With DD-PBE0 on HSE06 geometries, we obtain for Ta on Hf's site next to interstitial N in monoclinic HfO2 (P21/c) (charge +1, spin 1/2, about C1 symmetry) (remark: this charge is never the stable one) a total net spin on hafnium atoms of 0.02 electrons, a total net spin on nitrogen atoms of 0.54 electrons, a total net spin on oxygen atoms of 0.46 electrons and a total net spin on tantalum atoms of -0.02 electrons.